Calculated properties

Calculations on RbNa2CuO2 (I4/mmm) (on the lattice of CsNa2CuO2) with DFT-HSE06 yield a calculated energy gap of 3.16 eV. With PET-OMat-S (machine-learned potential), we obtain for Al8PAs6Sb (R3m) a formation enthalpy of -0.43 eV atom⁻¹.